Computed values

Hf in place of one Nb atom 1.2 Å below the Si-terminated NbSi2(10-12) surface
functional: RPBE on rescaled rev-vdW-DF2 geometries
remark: the same calculation in rev-vdW-DF2 missed its lab check on pure metals
Hf-for-Nb substitution energy vs. solid hafnium and niobium: 0.00 eV
energy of segregation from the corresponding site 4.1 Å deep to this site (negative if favorable): -0.33 eV

W in place of one Si atom 5.1 Å below the Si-terminated C49-TiSi2(021) surface, axes a < c < b
functional: rev-vdW-DF2
remark: this method missed its lab check on pure metals; the real surface would probably be partly covered by its own adatoms
W-for-Si substitution energy vs. solid tungsten and silicon: 2.58 eV

Ni in place of one Mo atom 4.6 Å below the Mo/Si-terminated tetragonal MoSi2(110) surface
functional: RPBE on rescaled rev-vdW-DF2 geometries
remark: the same calculation in rev-vdW-DF2 missed its lab check on pure metals
energy of substituting an atom from ferromagnetic solid nickel for molybdenum, with the removed atom going to solid molybdenum: 2.08 eV

Si-terminated PtSi(011) slab with F substituted at one Si site 1.9 Å below the surface, lattice parameters b < a < c
functional: RPBE on rescaled rev-vdW-DF2 geometries
remark: the same calculation in rev-vdW-DF2 missed its lab check on pure metals; metastable, as a structure with a displaced host atom lies over 1 eV lower
F-for-Si substitutional energy with μ(F) = E(HF, gas) − ½E(H$_{2}$, gas) and μ(Si) = E(solid Si) per atom: 3.16 eV
energy of segregation from the corresponding site 5.1 Å deep to this site (negative if favorable): 0.58 eV

B substituting for one Si atom at a depth of 3.3 Å in Ni/Si-terminated NiSi(010), lattice parameters b < a < c
functional: r2SCAN+rVV10 on rescaled rev-vdW-DF2 geometries
remark: the same calculation in rev-vdW-DF2 missed its lab check on pure metals
formation energy of substitutional B at the Si site relative to BH$_{3}$(g) − 3/2 H$_{2}$(g) and Si(s): 0.26 eV
energy of segregation from the corresponding site 5.0 Å deep to this site (negative if favorable): 0.06 eV

W(100) with one W atom 3.1 Å below the surface replaced by F, F does not stay on-site when relaxed
functional: rev-vdW-DF2
remark: this method missed its lab check on pure metals
F-for-W substitutional energy with μ(F) = E(HF, gas) − ½E(H$_{2}$, gas) and μ(W) = E(solid W) per atom: 4.42 eV
energy of segregation from the corresponding site 4.6 Å deep to this site (negative if favorable): -0.53 eV

Rh(100) with one Rh atom 3.7 Å below the surface replaced by Ta
functional: BEEF-vdW on rescaled rev-vdW-DF2 geometries
remark: the same calculation in rev-vdW-DF2 missed its lab check on pure metals
Ta-for-Rh substitution energy vs. solid tantalum and rhodium: -1.88 eV

titanium incorporated substitutionally at one lattice site 1.9 Å into ferromagnetic cobalt from its (0001) surface
functional: RPBE on rescaled rev-vdW-DF2 geometries
remark: the same calculation in rev-vdW-DF2 missed its lab check on pure metals
formation energy of substitutional Ti on the Co site, referenced to solid Ti and ferromagnetic solid Co: -0.57 eV
energy of segregation from the corresponding site 4.0 Å deep to this site (negative if favorable): -0.06 eV

S in place of one Cu atom 3.5 Å below the Al-terminated θ-CuAl2(001) surface, S relaxes off the site
functional: RPBE on rescaled rev-vdW-DF2 geometries
remark: the same calculation in rev-vdW-DF2 missed its lab check on pure metals; a host atom moved far off its site
S-for-Cu substitutional energy with μ(S) = E(H$_{2}$S, gas) − E(H$_{2}$, gas) and μ(Cu) = E(solid Cu) per atom: 1.75 eV

Al-terminated Al$_{3}$Ta(110) slab with Ag substituted at one Al site 4.0 Å below the surface
functional: BEEF-vdW on rescaled rev-vdW-DF2 geometries
remark: the same calculation in rev-vdW-DF2 missed its lab check on pure metals
Ag-for-Al substitution energy vs. solid silver and aluminum: 1.48 eV

single H_Al defect in the first atomic layer of NiAl(110) (Al/Ni termination), H sits at the side of the vacancy, whose formation is included
functional: RPBE on rescaled rev-vdW-DF2 geometries
remark: the same calculation in rev-vdW-DF2 missed its lab check on pure metals
substitution energy (H taken from gaseous ½ H2, Al returned to solid Al): 1.83 eV
energy of segregation from the corresponding site 4.2 Å deep to this site (negative if favorable): -0.75 eV

Ru(0001) with one top-layer Ru atom replaced by Zr
functional: rev-vdW-DF2
remark: this method missed its lab check on pure metals
Zr-for-Ru substitution energy vs. solid zirconium and ruthenium: -1.61 eV
energy of segregation from the corresponding site 4.2 Å deep to this site (negative if favorable): -1.37 eV

Hf_Al in CoAl(110) (Al/Co-terminated, site depth 4.1 Å)
functional: rev-vdW-DF2
remark: this method missed its lab check on pure metals
Hf-for-Al substitution energy vs. solid hafnium and aluminum: 0.51 eV

substitutional Zr at the Co site 3.8 Å below the Si-terminated CoSi$_{2}$(111) surface, Zr does not stay on-site when relaxed
functional: BEEF-vdW on rescaled rev-vdW-DF2 geometries
remark: the same calculation in rev-vdW-DF2 missed its lab check on pure metals; the thin clean slab is slightly more stable with its upper planes slid; a host atom moved far off its site
formation energy of substitutional Zr on the Co site, referenced to solid Zr and ferromagnetic solid Co: 1.70 eV

Mo on W's site in amorphous W39Si23N38, mean over sites
functional: PBEsol on r2SCAN geometries
remark: not checked against measurements; a learned potential made the glass
substitution energy relative to bulk Mo and bulk W: -0.33 eV

Cu in place of one Ni atom 0.7 Å below the Ni-terminated δ-Ni2Si(100) surface, axes b < a < c
functional: rev-vdW-DF2
remark: this method missed its lab check on pure metals; the clean slab may be magnetic
formation energy of substitutional Cu on the Ni site, referenced to solid Cu and ferromagnetic solid Ni: 0.42 eV

Mo(100) with one Mo atom 3.0 Å below the surface replaced by Al
functional: RPBE on rescaled rev-vdW-DF2 geometries
remark: the same calculation in rev-vdW-DF2 missed its lab check on pure metals
Al-for-Mo substitution energy vs. solid aluminum and molybdenum: -0.67 eV
energy of segregation from the corresponding site 4.6 Å deep to this site (negative if favorable): -0.54 eV

single Cu-for-Si substitution in the terminating Si plane of NiSi$_{2}$(111)
functional: BEEF-vdW on rescaled rev-vdW-DF2 geometries
remark: the same calculation in rev-vdW-DF2 missed its lab check on pure metals
Cu-for-Si substitution energy vs. solid copper and silicon: 0.42 eV
energy of segregation from the corresponding site 4.6 Å deep to this site (negative if favorable): 0.64 eV

Zn replacing one Rh atom at a depth of 0.8 Å in Si-terminated RhSi(011) (MnP structure), lattice parameters b < a < c
functional: r2SCAN+rVV10 on rescaled rev-vdW-DF2 geometries
remark: the same calculation in rev-vdW-DF2 missed its lab check on pure metals
Zn-for-Rh substitution energy vs. solid zinc and rhodium: 1.46 eV
energy of segregation from the corresponding site 3.3 Å deep to this site (negative if favorable): -0.47 eV

Pd(100) with one Pd atom 3.9 Å below the surface replaced by P
functional: rev-vdW-DF2
remark: this method missed its lab check on pure metals
formation energy of substitutional P at the Pd site relative to PH$_{3}$(g) − 3/2 H$_{2}$(g) and Pd(s): -1.30 eV

amorphous Ru$_{50}$Zr$_{50}$ with one Ru atom replaced by Al, sample mean, one value per site
functional: RPBE on r2SCAN geometries
remark: not checked against measurements; a learned potential made the glass
substitution energy relative to bulk Al and bulk Ru: -0.44 eV

substitutional Sn at the Ta site 4.2 Å below the Si-terminated TaSi$_{2}$(10$\bar{1}$2) surface
functional: r2SCAN+rVV10 on rescaled rev-vdW-DF2 geometries
remark: the same calculation in rev-vdW-DF2 missed its lab check on pure metals; metastable, as a structure with a displaced host atom lies lower
E$_{sub}$ (Sn replacing Ta, solid α-Sn and solid Ta references): 5.23 eV

Li on Ru's site in amorphous Ru50Ta50, mean over sites
functional: PBEsol on r2SCAN geometries
remark: not checked against measurements; a learned potential made the glass; only 2 sites gave a value
substitution energy relative to bulk Li and bulk Ru: 0.87 eV

substitutional Ag at the Ti site 4.0 Å below the Al-terminated Al$_{3}$Ti(110) surface
functional: rev-vdW-DF2
remark: this method missed its lab check on pure metals
Ag-for-Ti substitution energy vs. solid silver and titanium: 1.45 eV